compound; symmetry; case; functional; remark; result
otherwise hydrogen-covered (111) surface of silicon; -; reaction Br* + H* → HBr(g) (recombinative desorption) at two neighbouring top atoms (Si-Br and Si-H), calculated in a cell of 1.15 square nanometers; r²SCAN+rVV10; the saddle covers only part of the step; "outward dipole moment of the cell at the transition state relative to the unreacted surface -0.30 e Å; q_Hirshfeld(reacting H) at the TS -0.03 e; q_Hirshfeld(reacting Br) at the TS -0.16 e"
amorphous In-Ga-Zn oxide (In:Ga:Zn = 2:1:3); -; "O atom (bonded to 2 In and 1 Zn; 3.46 Å from the defect) at an O vacancy holding two H (charge +2; as one H on metal and a hydroxyl; the missing O was bonded to 1 Ga and 3 Zn; nearest metals Zn at 1.9 Å, Zn at 2.0 Å, Zn at 2.3 Å, Ga at 3.1 Å and Zn at 3.4 Å)"; LAK on r²SCAN geometries; "such values missed their lab check; a learned potential made the glass"; C_Q(¹⁷O) -3.73 MHz
amorphous In-Ga-O with In:Ga = 1:5; -; "O atom (bonded to 3 Ga; 2.87 Å from the defect) at an O vacancy (charge 0; the missing O was bonded to 3 Ga; nearest metals Ga at 1.4 Å, Ga at 1.8 Å, Ga at 2.2 Å, Ga at 3.4 Å and Ga at 3.4 Å)"; r²SCAN; "such values missed their lab check; a learned potential made the glass"; "C_Q(¹⁷O) 5.97 MHz; asymmetry parameter η of the electric field gradient tensor 0.39"
amorphous indium gallium zinc oxide with an atomic ratio of In:Ga:Zn = 1:1:2; -; "O atom (bonded to 2 Ga and 1 Zn; 3.29 Å from the defect) at an O vacancy (charge 0; the missing O was bonded to 1 In, 1 Ga and 2 Zn; nearest metals Ga at 1.6 Å, In at 1.6 Å, Zn at 2.7 Å, Zn at 2.9 Å and Ga at 3.1 Å)"; r²SCAN; "such values missed their lab check; a learned potential made the glass"; "C_Q(¹⁷O) 5.12 MHz; asymmetry parameter η of the electric field gradient tensor 0.49"
boron diffusing along a symmetric Σ3 (111)[1-10] tilt boundary in FCC rhodium; -; -; r²SCAN; this method missed its lab check; segregation energy relative to the most stable site in bulk Rh (negative = favourable) 0.01 eV
In2O3:As (Ia-3, [As] = 9.5×10²⁰ cm⁻³, 3.12% of In sites); -; periodically repeated neutral dopants, site with 6 O neighbors and point symmetry 1, r2SCAN lattice constants of the pristine host, no SOC; HSE06 on r²SCAN geometries; not checked against measurements; theoretical undoped host band gap 2.587 eV
amorphous Ga-Zn-O with Ga:Zn = 1:5; -; "Ga atom (bonded to 4 O; 3.19 Å from the defect) at an O vacancy (charge 0; the missing O was bonded to 1 Ga and 3 Zn; nearest metals Ga at 1.6 Å, Zn at 1.7 Å, Zn at 2.6 Å, Zn at 2.8 Å and Ga at 3.2 Å)"; LAK on r²SCAN geometries; "such values missed their lab check; a learned potential made the glass"; ⁷¹Ga QCC (C_Q) 21.1 MHz
diamond-cubic germanium; Fd-3m, cubic; pair made of substitutional phosphorus and substitutional arsenic, overall spin moment 1 μB when the defect charge is +1, 0 μB when it is 0, metastable arrangement when it is 0; HSE; "the pair isn't bound at some charges; such barriers missed their lab check, and real ones can be far lower"; "activation barrier for capture of an electron at charge +1, Marcus model 0.07 eV; classical activation energy for hole capture at charge 0, from the CC diagram 0.09 eV; Marcus activation energy for hole capture by the defect in charge state 0 0.11 eV"
reaction TaCp2(NH)* → TaCp(NH)* + (Cp)* on N-terminated ε-TaN(10-11); -; -; rev-vdW-DF2; this method puts whole depositions too far uphill; energy of reaction with all species adsorbed separately -0.58 eV
zirconium disilicide; Cmcm, orthorhombic; hafnium dopant on a silicon site, most favorable crystallographically distinct site; r²SCAN; -; "partial charge on hafnium from Bader analysis 0.90 e; local magnetic moment on Hf 0 μB; relaxation volume 11.9 Å³; closest Hf-Si contact 2.76 angstrom; closest Hf-Zr contact 2.82 angstrom"
GaN(10-10), with one NH2 on each top Ga and one H on each top N; -; reaction N-H* + InMe3 → N-InMe2* + CH4 (first ligand exchange), 0.99 nm² cell; r²SCAN+rVV10; -; "E_HOMO − E_vac of the slab before the reaction step -5.08 eV; E_LUMO of the slab vs. vacuum (before the step) -2.52 eV; outward dipole moment of the cell at the transition state relative to the unreacted surface -0.48 e Å"
hydroxylated α-Al2O3(1-102) with terminal and bridging OH densities of 4.1 and 4.1 nm⁻²; -; gain peak (mostly the O-H stretch of OH bonded to Al and Hf) in the infrared difference spectrum (after less before, reacting groups only, field normal to the surface, 20 cm-1 line width) of the step O-H* + HfCl4 → O-HfCl3* + HCl, cell covering 1.2 square nanometres; r²SCAN+rVV10; "such values missed their lab check in r2SCAN+rVV10; the product may have lower forms"; ν̃_harm 3799 1/cm
Σ3 (111)[1-10] symmetric tilt grain boundary of CsCl-structured NiAl with substitutional Co on Ni sites; -; solute coverage 1.76 atoms/nm²; LDA + Landauer transport; "the same calculation in r2SCAN missed its lab check on pure metals' clean boundaries; what a magnetic solute adds depends strongly on the functional; the functionals differ on the solute's moment; may not be converged; its magnetic state is unsure"; "solute-induced increase in specific grain boundary resistance 0.050 fΩ m²; resistance-area product 0.728 fΩ m²; average probability of electron reflection 44.1 %; ballistic Landauer conductance per unit area 0.6065 ×10¹⁵ S/m²"
adsorbed bismuth cluster of 5 atoms on clean GaAs(110); -; unreacted on the surface; r²SCAN+rVV10; "this method missed its lab check; the flat form isn't level"; heaped or upright form energy, taken relative to the flat-lying form -0.07 eV
aminated monoclinic HfO2(001), with 3.8 bridging NH2 and 3.8 bridging OH per nm², then modified (added HCl: 1.9 per nm²); -; recoil ejection of Cl from the surface, 6.975 eV primary knock-on atom Cl, 0.96 Å deeper than the outermost atom, 2 Cl–Hf bonds to the slab, directed along the normal toward vacuum, 1.06 nm² cell, 0 K, one simulation; r²SCAN molecular dynamics; -; "height of the Cl atom above its initial position at 65.68 fs 3.51 angstrom; height of the Cl atom above its initial position at 77.68 fs 4.05 angstrom; height of the Cl atom above its initial position at 89.68 fs 4.56 angstrom; height of the Cl atom above its initial position at 101.68 fs 5.04 angstrom"
uncovered (0001) face of ruthenium; -; C atom (bonded to 3 H and C) of intact adsorbed HNEtMe, surface coverage 0.99 nm⁻²; r²SCAN on r²SCAN+rVV10 geometries; -; "C Bader charge (ground state) 0.02 e; q_Bader(C) with the core hole (hole charge included) -1.12 e; number of electrons gained by the adsorbate on core-hole formation from Bader analysis, which overestimates the charge transfer 0.38"
amorphous In-Zn oxide (In:Zn = 1:2); -; "Zn atom (bonded to 4 O; 3.41 Å from the defect) at an O vacancy (charge 0; the missing O was bonded to 1 In and 3 Zn; nearest metals Zn at 1.5 Å, Zn at 1.7 Å, Zn at 1.8 Å, In at 2.8 Å and In at 2.9 Å)"; r²SCAN; "not checked against measurements; a learned potential made the glass; with the core hole its sign may differ"; "initial-state ΔBE(Zn 1s) vs. the Zn mean in the defect-free film -0.14 eV; initial-state zinc 1s core-electron binding energy minus that of the same atom without the defect 0.01 eV"
Al-N hydrolysis step in acidic wet etching of AlN (modeled by the Al(OH)2(H2O)-NH2 cluster) with aqueous H3O⁺; -; 3 additional explicit water molecules, 1 M etchant, hydrolysis; B3LYP-D4/C-PCM; "this method missed its lab check; the metal has fewer neighbors than in many solids, so may react far more easily than its film; the metal may hold too few waters; ωB97M-V's barriers on metals are below measured ones"; ΔG at 25 °C from the lower to the upper of the two points defining the ωB97M-V barrier 37.2 kJ/mol
rhombohedral barium titanium oxide; R3m, rhombohedral; lithium dopant on a titanium site; HSE; this charge state isn't settled; "minimum Li–O interatomic distance in charge state +1 1.86 angstrom; Li off-site displacement, q = +1 0.64 angstrom; minimum Li–O interatomic distance in charge state 0 1.89 angstrom; Li off-site displacement, q = 0 0.60 angstrom; minimum Li–O interatomic distance in charge state -3 2.17 angstrom; Li off-site displacement, q = -3 0.18 angstrom"
bare NiSi(010), in the setting Pnma, whose b is the shortest axis; -; "surface Si atom (bonded to 4 Ni and Si, and to Ti of the adsorbate; 0.1 Å below the adsorbate-free surface's top heavy atom) beside reacted TiBr4 (split into Br3Ti (on Ni and Si) and Br (on Si)), coverage 0.89 per nm²"; r²SCAN on r²SCAN+rVV10 geometries; "the thin slab distorts; the surface is metastable, as it has a lower form; other products may be lower"; "Si Bader charge (ground state) 0.14 e; q_Bader(Si) with the core hole (hole charge included) -0.57 e"
rutile TiO2 with 1 B for Ti and 1 F for O in 16 formula units; -; lowest arrangement found, stress-free, space group P1, the ideal rutile cell's axes a ≤ b; r²SCAN+rVV10; "not checked against measurements; the rutile cell can't hold a distortion that may lower it; undoped rutile TiO2 comes out much too soft; includes local shifts around the defects"; "mean polar displacement Δ_Ti along a 0.004 angstrom; avg. Ti polar shift ∥ b 0.027 angstrom; average c-axis polar displacement of titanium atoms 0.017 angstrom"
amorphous indium gallium zinc oxide with an atomic ratio of In:Ga:Zn = 5:1:6; -; "O atom (bonded to 3 In and 1 Zn; 2.94 Å from the defect) at interstitial H (charge -1; as H on metal; nearest metals Zn at 1.7 Å, In at 1.9 Å, Zn at 2.2 Å, Zn at 3.3 Å and Zn at 3.3 Å)"; LAK on r²SCAN geometries; "such values missed their lab check; a learned potential made the glass; usually not the lowest form at this charge"; C_Q(¹⁷O) -1.56 MHz
ferroelectric lithium metatantalate; -; gold interstitial; r²SCAN; "the spin is unsure; a lower state may be missing; the guest may have taken a host atom's site"; "no. of unpaired electrons for defect charge +5 0.0; no. of unpaired electrons for defect charge +4 1; no. of unpaired electrons for defect charge +2 1; no. of unpaired electrons for defect charge +1 0.0; Au local moment for q = +4 (PAW sphere) 0.37 μB; Au local moment for q = +2 (PAW sphere) 0.49 μB"
rock-salt lead(II) selenide; Fm-3m, cubic; carbon interstitial; DD-RSH-CAM; "a lower state may be missing; spin-orbit coupling matters here, and is left out; a charge may not be stable; this method missed its lab check"; "(-2/0) defect level above the top of the valence band 0.42 eV; (-2/0) defect level below the bottom of the conduction band 0.11 eV"
hydroxylated monoclinic ZrO2(-111), with 2.3 terminal OH, 2.3 bridging OH and 2.3 H2O per nm²; -; reaction O-H* + AlMe2(OiPr) → O-AlMe(OiPr)* + CH4 (first ligand exchange), 1.33 nm² cell; rev-vdW-DF2//r²SCAN+rVV10; not checked against measurements; "energy of reaction between isolated reactants and isolated products -3.59 eV; reaction energy from separated reactants to separated products, best site found -3.62 eV; energy of reaction from isolated reactants to adsorbed products, before any product desorbs -3.80 eV; energy required to desorb the gaseous product 0.20 eV"
uncovered (110) face of molybdenum; -; "band of the rock of CH3 bonded to Ga (the higher in wavenumber of 2 such; one mode per cell) at the reacting site after the step GaMe3 → GaMe2* + Me*, cell covering 1.1 square nanometres"; rev-vdW-DF2; "not checked against measurements; the product may have lower forms"; IIR per cell (E ⊥ surface) 14 km/mol
AlN(10-10) passivated by one OH on each outermost Al and one H on each outermost N, after replacing 6.5 OH per nm² by Br; -; simulation cell with a 0.93 nm² cross-section parallel to the surface; r²SCAN+rVV10; the starting surface has a lower form; "Q_Bader (mean) of added Br bound to 1 Al -0.79 e; mean Br-Al bond length for added bromine bonded to 1 Al 2.292 angstrom"
clean anatase TiO2(101); -; "surface Ti atom (bonded to 5 O and H, and to C of the adsorbate; 0.7 Å below the adsorbate-free surface's top heavy atom) beside intact adsorbed AlEt3, surface coverage 0.86 nm⁻²"; HSE06 ΔSCF on r²SCAN+rVV10 geometries; "its lab check passed, but had no case like this; its calibration, in a metal, may not carry over; at best metastable, as a reacted form is lower; less sure, as electrons probably drifted into a level that the hole pulls down; less sure for a transition metal in a compound"; Ti 2p3/2 BE (vs. E_vac of the adsorbate-free surface, one-point calibration to experiment) 463.37 eV
vacant O site near the interface of amorphous Al2O3 on bixbyite-phase In2O3(001); -; depth 4.8 Å in bixbyite In2O3 (from interface 2), 4-fold In-coordinated site; r²SCAN; "one site in one model; not converged with the cell's size; the same calculation in HSE06 missed its lab check"; E(+2/+1) − EV in bixbyite In2O3 1.64 eV
α-cristobalite SiO2(101) with a surface chlorine density of 4.9 nm⁻²; -; etch step (*O)3SiCl + HCl(g) + H2O(g) → (*O)2SiCl2 + *OH + H2O(g) (HCl breaking the Si-O back bond, with H2O as the proton's relay), computational cell spanning 1.63 nm² in the surface plane; r²SCAN+rVV10; -; "highest occupied orbital energy ε_HOMO of the slab relative to E_vac (post-step, any volatile product removed) -8.31 eV; lowest unoccupied orbital energy ε_LUMO of the slab relative to E_vac (post-step, any volatile product removed) -1.69 eV; change in outward dipole moment per cell after the reaction step and removal of any gaseous product, relative to the surface before the step 0.07 e Å"
cubic BN (F-43m) with S/(S+N) = 6.25% (5.3×10²¹ cm⁻³); -; periodic dopants in the neutral charge state, lattice vectors of the r2SCAN-relaxed undoped host, spin-orbit effects omitted; TASK on r²SCAN geometries; not checked against measurements; "EV(doped) − EV(undoped) with the host cores aligned 0.085 eV; unfolded spectral weight of the valence band maximum 95 %; S share of the VB edge 9.0 %; doping-induced conduction band edge shift (aligned at the host cores) -0.503 eV; conduction-band-edge spectral weight after doping 98 %; sulfur character of the conduction band edge 13 %"
cobalt metal; P63/mmc, hexagonal; unsupported 0.79-nm-thick nanosheet with (0001) faces, made, 4 atomic planes, ordered array of 9.6 H adatoms per nm² on the upper surface; GGA-PBEsol; this method missed its lab check on elements' work functions; electron work function W, mean of the top and bottom sides 5.08 eV